Calculated properties

V3SiC (Pnma), (001) surface, ending in Si over V / r²SCAN / work function 4.49 eV
strontium chromium molybdenum oxide Sr2CrMoO6 (C2/m, no. 12), (20-1) surface plane, outermost layer half a plane of Cr, subsurface 2 O / r2SCAN+U / surface energy 1.54 J/m2
w-AlN, B substitutional on Al paired with a Si substitutional on Al / PBE0 / transition level above valence band (+2/+1) 0.53 eV / transition level above valence band (+1/0) 5.34 eV / transition level above valence band (0/-1) 5.53 eV
Ge2 O6 Si1 (C2/c, no. 15), neutral missing Si atom, silicon chemical potential at its upper limit / r²SCAN / unrelaxed formation energy 15.89 eV / change of net moment 2 μB
magnesium cadmium selenide Mg2CdSe3 (Cc, no. 9), Co substitutional on Mg, Wyck. 4a, frac. coords. 0 0.08 0 / r2SCAN+rVV10 with HSE06 band edges / emission width at 300 K (electron capture at charge +1) 0.29 eV
yttrium boride YB12 (Fm-3m, no. 225), (110) surface plane, outermost layer 5 B, subsurface 5 B / r²SCAN / work function 5.36 eV; vs experimental value: YB12 (Fm-3m): work function 4.6 eV
B1 La3 N2 O3 (Pnma, no. 62), C substitutional on O, Wyckoff position 4c at (0.4, 0.25, 0.42) / r2SCAN with HSE06 band edges / transition level above valence band (+2/+1) 0.62 eV / transition level below conduction band (+2/+1) 1.53 eV / transition level above valence band (+1/0) 1.34 eV / transition level below conduction band (+1/0) 0.81 eV / transition level above valence band (0/-1) 1.41 eV / transition level below conduction band (0/-1) 0.74 eV
ordered Hf0.5Zr0.5O2 (Pc, no. 7), Sc substitutional on Hf paired with a Si substitutional on Hf, ordered alloy structure / HSE (remark: some electrons of Sc_Hf–Si_Hf(-2) may be the host's own) / transition level above valence band (-1/-2) 4.96 eV / transition level below conduction band (-1/-2) 0.62 eV
cristobalite-type GeO2 (P41212, no. 92), H at an interstitial site, at the chemical potential limit most favorable to the defect / r2SCAN with HSE06 band edges / formation energy with Fermi level in mid gap 0.23 eV
Al1 B6 O18 Sr6 Y1 (R-3, no. 148), Si substitutional on Al / HSE / transition level above valence band (+1/-1) 5.33 eV / transition level below conduction band (+1/-1) 1.49 eV
Cu2 S4 Si1 Zn1 (Pc, no. 7), interstitial Cu diffusion, ion charge: 1, path: the easiest that leads in all three directions / r2SCAN on a learned potential's paths / migration barrier in all three directions 0.21 eV
Ca-Mg-Rh compound Ca4MgRh (C2/c, no. 15), (001) surface plane, outermost layer Ca, subsurface Ca and MgRh / r²SCAN / outer atoms move out from slab middle (Ca) 0.12 Å